[HISS] single oxygen vacancy with an added NH unit near the amorphous HfO2/amorphous In2O3 heterointerface, 2.0 angstroms inside the HfO2 (amorphous) from interface 1 (remark: one site in one model; a metastable level in HSE06; the passivant doesn't stay bonded at the defect; includes a wider rearrangement of the stack; the same calculation in HSE06 missed its lab check): ε(+4/+3) − E_VBM, a-In2O3 = 2.63 eV, ε(+3/+2) − E_VBM, a-In2O3 = 2.15 eV, ε(+2/+1) − E_VBM, a-In2O3 = 2.75 eV